{"compound": "CdAg2GeS3Te", "space_group": "Pm, monoclinic", "method": "PBEsol", "energy relative to the Cm order [meV/atom]": 4.152}
{"compound": "SrBaNa2B2O6", "space_group": "C2/m, monoclinic", "system": "C2/m-type order, 60% pairs of dissimilar atoms", "method": "SCAN+rVV10", "remark": "doubtful: it includes the strain energy of another functional's geometry", "energy relative to the Cm order [meV/atom]": -2.564}
{"compound": "Al4InAsPSb3", "space_group": "P1, triclinic", "system": "P1-type order, 80% pairs of dissimilar atoms", "method": "LDA", "remark": "doubtful: it includes the strain energy of another functional's geometry", "energy relative to the Cm order [meV/atom]": -0.659}
{"compound": "Li2HgGeS3Se", "space_group": "P1", "system": "P1 order with 50% unlike pairs", "method": "r2SCAN-L", "remark": "doubtful: it includes the strain energy of another functional's geometry", "energy relative to the Cm order [meV/atom]": 9.375}
{"compound": "Si2SSe3", "space_group": "C2/m", "system": "C2/m order with 0% unlike pairs", "method": "LDA", "remark": "doubtful: it includes the strain energy of another functional's geometry", "energy relative to the Cm order [meV/atom]": -0.435}
{"compound": "HgLi2SiSe3Te", "space_group": "P1, triclinic", "system": "P1-type order, 67% pairs of dissimilar atoms", "method": "HSE06", "remark": "doubtful: it includes the strain energy of another functional's geometry", "energy relative to the Cm order [meV/atom]": -8.795}
{"compound": "Ni2Pd2Au3In2", "space_group": "P1", "system": "P1 order", "method": "r2SCAN+rVV10", "remark": "doubtful: it includes the strain energy of another functional's geometry", "energy relative to the Cm order [meV/atom]": -11.35}
{"compound": "Hg3Sn3Se2Te4", "space_group": "C2/m, monoclinic", "system": "C2/m-type order, 50% pairs of dissimilar atoms", "method": "MS0", "remark": "doubtful: it includes the strain energy of another functional's geometry", "energy relative to the Cm order [meV/atom]": -7.148}
{"compound": "V3TaB4", "space_group": "Cm, monoclinic", "system": "ordered, space group Imm2", "method": "BEEF-vdW", "remark": "doubtful: it includes the strain energy of another functional's geometry", "energy relative to the Cm order [meV/atom]": -3.583}
{"compound": "SnCdAg2SSe3", "space_group": "Aem2, orthorhombic", "method": "PBEsol", "energy relative to the Cm order [meV/atom]": 35.32}
{"compound": "MgCu2In2S5", "space_group": "Cc", "method": "MS1", "remark": "doubtful: it includes the strain energy of another functional's geometry", "energy relative to the Cm order [meV/atom]": -1.143}
{"compound": "Ga2Te2ClBr", "space_group": "P1, triclinic", "system": "ordered, space group P1", "method": "r2SCANh", "remark": "doubtful: it includes the strain energy of another functional's geometry", "energy relative to the Cm order [meV/atom]": 0.259}
{"compound": "LaSrO4", "space_group": "C2/m, monoclinic", "system": "C2/m-type order, 54% pairs of dissimilar atoms", "method": "HSE06", "remark": "doubtful: it includes the strain energy of another functional's geometry", "energy relative to the Cm order [meV/atom]": -11.67}
{"compound": "Ga3AlTeSeS2", "space_group": "P1, triclinic", "system": "P1-type order, 0% pairs of dissimilar atoms", "method": "LDA", "remark": "doubtful: it includes the strain energy of another functional's geometry", "energy relative to the Cm order [meV/atom]": 28.28}
{"compound": "ordered Mg0.5Zn0.5S", "space_group": "Cc, monoclinic", "method": "HSE06", "energy relative to the Cm order [meV/atom]": 0.026}
{"compound": "ordered GaTe0.25S0.75", "space_group": "C2/m, monoclinic", "system": "P1-type order, 44% pairs of dissimilar atoms", "method": "rev-vdW-DF2", "energy relative to the Cm order [meV/atom]": -12.59}
{"compound": "PtNi2Co2Fe", "space_group": "Amm2, orthorhombic", "system": "Amm2-type order, 50% pairs of dissimilar atoms", "method": "OFR2", "remark": "doubtful: it includes the strain energy of another functional's geometry", "energy relative to the Cm order [meV/atom]": 8.583}
{"compound": "Sn2GeTeSe3", "space_group": "P1, triclinic", "system": "P1-type order, 42% pairs of dissimilar atoms", "method": "PET-OMat-S (machine-learned potential)", "energy relative to the Cm order [meV/atom]": -2.488}
{"compound": "Ga2Al2N2PAs", "space_group": "Amm2, orthorhombic", "system": "Amm2-type order, 50% pairs of dissimilar atoms", "method": "LDA", "remark": "doubtful: it includes the strain energy of another functional's geometry", "energy relative to the Cm order [meV/atom]": 1.007}
{"compound": "Sn3Ge3SeS3Te2", "space_group": "P1, triclinic", "system": "P1-type order, 50% pairs of dissimilar atoms", "method": "LDA", "remark": "doubtful: it includes the strain energy of another functional's geometry", "energy relative to the Cm order [meV/atom]": -0.265}
{"compound": "ordered SiS1.5Se0.5", "space_group": "P1, triclinic", "system": "ordered, space group P1", "method": "HSE06+D3", "energy relative to the Cm order [meV/atom]": -0.177}
{"compound": "ordered GaSe0.25S0.75", "space_group": "Pm, monoclinic", "method": "rev-vdW-DF2", "energy relative to the Cm order [meV/atom]": -0.072}
{"compound": "Ag2BaSiS3Se", "space_group": "Cmm2, orthorhombic", "method": "vdW-DF-C09", "remark": "doubtful: it includes the strain energy of another functional's geometry", "energy relative to the Cm order [meV/atom]": 1.781}
{"compound": "AlAgSeSO8", "space_group": "C2/m, monoclinic", "system": "C2/m-type order, 100% pairs of dissimilar atoms", "method": "BEEF-vdW", "remark": "doubtful: it includes the strain energy of another functional's geometry", "energy relative to the Cm order [meV/atom]": -3.409}